Calculated properties

Formula, Space group, Case, Theory, Remark, Result
W3Ge2Si4(010) surface, C2/m, 6.9 Å thick film, PBE, -, "near-Fermi-level density of states (DOS, window half-width ≈ 0.2 eV) 0.673 states/eV per atom"
Fe2CoMn(110) surface, P4/mmm, 7.8 Å thick film, r2SCAN, -, "near-Fermi-level density of states (DOS, window half-width ≈ 0.2 eV) 0.821 states/eV per atom; spin polarization around the Fermi energy -37.03 %; max. atomic spin moment ms 3.532 μ_B"
VSn2S3Se3, Cm, "sheet, 2 layers", LDA, -, "near-Fermi-level density of states (DOS, window half-width ≈ 0.2 eV) 0.350 states/eV per atom; max. atomic spin moment ms 0.000 μ_B"
NbMo(010) surface, Cmmm, 9.2 Å thick film, PBE, -, "near-Fermi-level density of states (DOS, window half-width ≈ 0.2 eV) 0.911 states/eV per atom"
PdPb2Sn2(100) surface, P2/c, 18.1 Å thick film, PBEsol, -, "near-Fermi-level density of states (DOS, window half-width ≈ 0.2 eV) 0.447 states/eV per atom"
cobalt metal, -, "slab model of the (001) surface, with a thickness of about 10 Å", rVV10, -, "near-Fermi-level density of states (DOS, window half-width ≈ 0.2 eV) 1.116 states/eV per atom; spin polarization around the Fermi energy -73.27 %; max. atomic spin moment ms 1.814 μ_B"
cubic zirconium(IV) carbide(001) surface, -, 14.0 Å thick film, LDA, -, "near-Fermi-level density of states (DOS, window half-width ≈ 0.2 eV) 0.165 states/eV per atom"
BaGe5(110) surface, Imma, 4.2 Å thick film, PBEsol, -, "near-Fermi-level density of states (DOS, window half-width ≈ 0.2 eV) 0.285 states/eV per atom"
iron digermanide(101) surface, I4/mcm, 3.7 Å thick film, PBE, not the ground state, "near-Fermi-level density of states (DOS, window half-width ≈ 0.2 eV) 0.632 states/eV per atom; spin polarization around the Fermi energy -25.93 %; max. atomic spin moment ms 1.885 μ_B"
D03 Mg3La(110) surface, -, 5.3 Å thick film, PBEsol, -, "near-Fermi-level density of states (DOS, window half-width ≈ 0.2 eV) 0.848 states/eV per atom"
delta-titanium(II) hydride(110) surface, Fm-3m, 13.9 Å thick film, r2SCAN, -, "near-Fermi-level density of states (DOS, window half-width ≈ 0.2 eV) 0.507 states/eV per atom"
B2 NiAl, Pm-3m, "(110) surface, 8.2 Å film", PW91, -, "near-Fermi-level density of states (DOS, window half-width ≈ 0.2 eV) 0.507 states/eV per atom"
CoPtGeSi, Pmn21, "(100) surface, 3.5 Å film", PBEsol, -, "near-Fermi-level density of states (DOS, window half-width ≈ 0.2 eV) 0.632 states/eV per atom"
Ag2CuSn, P21/m, -, PW91, -, "near-Fermi-level density of states (DOS, window half-width ≈ 0.2 eV) 0.247 states/eV per atom"
1T-titanium(IV) selenide, -, "freestanding sheet, 5-layer slab", r2SCAN, -, "near-Fermi-level density of states (DOS, window half-width ≈ 0.2 eV) 0.229 states/eV per atom"
TiPtSi2(010) surface, Pmn21, 10.9 Å thick film, PBE+rVV10L, -, "near-Fermi-level density of states (DOS, window half-width ≈ 0.2 eV) 0.548 states/eV per atom"
Hf2Pd, -, "slab model of the (100) surface, t ≈ 8 Å, outermost Pd atoms replaced with Au", r²SCAN+D3(BJ), -, "near-Fermi-level density of states (DOS, window half-width ≈ 0.2 eV) 0.836 states/eV per atom"
elemental ruthenium(001) surface, Fm-3m, 9.4 Å thick film, PBE, -, "near-Fermi-level density of states (DOS, window half-width ≈ 0.2 eV) 1.503 states/eV per atom"
Hf2TaC3, Immm, "(010) surface, 9.1 Å film", PBEsol, -, "near-Fermi-level density of states (DOS, window half-width ≈ 0.2 eV) 0.210 states/eV per atom"
1T-tantalum disulphide, -, -, SCAN, -, "near-Fermi-level density of states (DOS, window half-width ≈ 0.2 eV) 0.456 states/eV per atom; Fermi-surface average of vF 5.717 10⁵ m/s"
wolfram, -, "slab model of the (110) surface, with a thickness of about 9 Å", LDA, -, "near-Fermi-level density of states (DOS, window half-width ≈ 0.2 eV) 0.720 states/eV per atom"
fcc Ir, Fm-3m, "(001) surface, 9.6 Å film", LDA, -, "near-Fermi-level density of states (DOS, window half-width ≈ 0.2 eV) 1.032 states/eV per atom"
W2MoSi6(001) surface, Immm, 19.4 Å thick film, PBE, -, "near-Fermi-level density of states (DOS, window half-width ≈ 0.2 eV) 0.345 states/eV per atom"
MgZrRuIn(110) surface, P4mm, 4.6 Å thick film, optB88-vdW, -, "near-Fermi-level density of states (DOS, window half-width ≈ 0.2 eV) 0.687 states/eV per atom"
B11 ZrAg, P4/nmm, -, r2SCAN, -, "near-Fermi-level density of states (DOS, window half-width ≈ 0.2 eV) 0.526 states/eV per atom; Fermi-surface average of vF 4.994 10⁵ m/s"
B20 nickel monosilicide, -, -, PW91, -, "near-Fermi-level density of states (DOS, window half-width ≈ 0.2 eV) 0.346 states/eV per atom"
Zr2CN(11-20) surface, R-3m, 8.2 Å thick film, optB88-vdW, -, "near-Fermi-level density of states (DOS, window half-width ≈ 0.2 eV) 0.275 states/eV per atom"
ordered Hf0.5Ti0.5GeSi, F222, -, r2SCAN, -, "near-Fermi-level density of states (DOS, window half-width ≈ 0.2 eV) 0.323 states/eV per atom"
Si2CGe(11-20) surface, R3m, 5.1 Å thick film, PBEsol, -, "near-Fermi-level density of states (DOS, window half-width ≈ 0.2 eV) 0.305 states/eV per atom"
W2Mo, Cmmm, -, PBEsol, -, "near-Fermi-level density of states (DOS, window half-width ≈ 0.2 eV) 0.528 states/eV per atom"
RhCo(11-20) surface, R-3m, 6.5 Å thick film, r2SCAN, -, "near-Fermi-level density of states (DOS, window half-width ≈ 0.2 eV) 0.812 states/eV per atom; spin polarization around the Fermi energy -62.09 %; max. atomic spin moment ms 2.163 μ_B"
WMoS2Te2, Pm, "sheet, 1 layer", PBE+D3(BJ), -, "near-Fermi-level density of states (DOS, window half-width ≈ 0.2 eV) 0.345 states/eV per atom"